rev-vdW-DF2 gives a (11-20) slab of YLaO$_{3}$ (space group No. 156) (3.8 Å film) a specific surface energy of 1.18 J/m². PBE gives a (10-10) slab of WZ AlAs (13.9 Å film) (remark: doubtful: it includes the strain energy of another functional's geometry) a specific surface energy of 0.67 J/m². PBE gives the (11-20) surface of LiNbO2 (space group P63/mmc) (4.4 Å film) a specific surface energy of 2.06 J/m². vdW-DF gives a (11-20) slab of CdMgS$_{2}$ (space group No. 160) (4.1 Å film) (remark: doubtful: it includes the strain energy of another functional's geometry) a specific surface energy of 0.53 J/m². MEAM (force field) predicts that a (100) slab of NiCoFe (space group No. 44) (3.6 Å film) has a specific surface energy of 2.18 J/m². PBE predicts that the (010) surface of In4GaSb5 (space group Cm) (9.3 Å film) has a specific surface energy of 0.35 J/m². PBE gives the (100) surface of Ga2TaScSi2 (space group C2, monoclinic) (4.5 Å thick) a specific surface energy of 1.17 J/m². PBE gives the (11-20) surface of wurtzite InSb (space group P63mc) (6.9 Å film) a specific surface energy of 0.32 J/m². Experimentally, LiF (Fm-3m) has a surface energy of 0.34 J/m² (single crystal, solid-vapour). r2SCAN predicts that a (110) slab of LiF (21.3 Å film) has a specific surface energy of 0.93 J/m². PET-OMat-S (machine-learned potential) gives the (010) surface of InSbTe3 (space group Cc) (16.3 Å film) a specific surface energy of 0.10 J/m². PW91 gives the (100) surface of Pt4Pd (space group C2/m) (4.0 Å film) (remark: doubtful: it includes the strain energy of another functional's geometry) a specific surface energy of 1.98 J/m². In experiments on SiC (phase not stated), the mean surface energy is 2.8 J/m² (ceramic). PBEsol gives a (10-10) slab of SiC (space group No. 194) (7.4 Å film) a specific surface energy of 3.24 J/m². optB88-vdW predicts that a (010) slab of PtCoGeSi (space group No. 26) (6.0 Å film) (remark: doubtful: it includes the strain energy of another functional's geometry) has a specific surface energy of 1.90 J/m². PET-MAD-S 1.6 (machine-learned potential) gives a (001) slab of Rh (11.5 Å film) a specific surface energy of 2.61 J/m². PBEsol gives a (11-20) slab of PtCoFe (space group No. 156) (5.3 Å film) a specific surface energy of 2.30 J/m². PBE gives a (100) slab of AlGa$_{2}$Ta (space group No. 119) (5.7 Å film) (remark: doubtful: it includes the strain energy of another functional's geometry) a specific surface energy of 1.78 J/m². MEAM (force field) predicts that a (010) slab of Cu$_{2}$Ni (space group No. 71) (3.6 Å film) has a specific surface energy of 1.49 J/m². In experiments on SiO2 (amorphous), the mean surface energy is 0.26 J/m² (siloxane (Si-O-Si) surface). WC predicts that a (110) slab of orthorhombic tridymite (SiO$_{2}$) (space group No. 20) (4.4 Å film) (remark: doubtful: it includes the strain energy of another functional's geometry) has a specific surface energy of 0.55 J/m². PBEsol predicts that the (100) surface of Hf3Ge2 (space group P4/mbm) (7.1 Å film) has a specific surface energy of 2.38 J/m². LDA gives the (001) surface of galena (PbS) (space group Fm-3m) (18.0 Å film) (remark: doubtful: it includes the strain energy of another functional's geometry) a specific surface energy of 0.30 J/m². MACE-MPA-0 (machine-learned potential) predicts that a (100) slab of Cu$_{2}$As (space group No. 129) (9.6 Å film) has a specific surface energy of 0.73 J/m². PBE predicts that a (0001) slab of Ti$_{3}$Zr (space group No. 194) (7.0 Å film) (remark: doubtful: it includes the strain energy of another functional's geometry) has a specific surface energy of 1.86 J/m². PBEsol predicts that a (010) slab of Hf$_{2}$In$_{2}$O$_{7}$ (space group No. 12) (9.0 Å film) has a specific surface energy of 0.89 J/m². SevenNet-0 (machine-learned potential) predicts that a (11-20) slab of BGaAlSb$_{3}$ (space group No. 156) (8.3 Å film) has a specific surface energy of 0.24 J/m². MACE-MPA-0 (machine-learned potential) predicts that the (11-20) surface of KBiS2 (space group R-3m) (6.2 Å film) has a specific surface energy of 0.49 J/m². BLYP predicts that a (100) slab of Ru$_{5}$Si$_{3}$ (space group No. 55) (10.4 Å film) (remark: doubtful: it includes the strain energy of another functional's geometry) has a specific surface energy of 1.58 J/m². PET-OMat-S (machine-learned potential) gives the (10-10) surface of TiMoN2 (space group P-3m1) (9.8 Å film) a specific surface energy of 1.51 J/m². PW91 predicts that a (110) slab of hawleyite (CdS) (10.3 Å film) (remark: doubtful: it includes the strain energy of another functional's geometry) has a specific surface energy of 0.37 J/m². revPBE+D3(BJ) gives a (0001) slab of corundum-type In$_{2}$O$_{3}$ (7.3 Å film) (remark: doubtful: it includes the strain energy of another functional's geometry) a specific surface energy of 1.47 J/m². PET-OMat-S (machine-learned potential) predicts that a (100) slab of AlGaN$_{2}$ (space group No. 31) (4.8 Å film) has a specific surface energy of 2.02 J/m². PBE predicts that a (101) slab of AuAg (space group No. 123) (9.4 Å film) (remark: doubtful: it includes the strain energy of another functional's geometry) has a specific surface energy of 0.73 J/m². Stillinger-Weber (force field) predicts that the (11-20) surface of CdZn4Se5 (space group R3m) (8.1 Å film) has a specific surface energy of 0.89 J/m².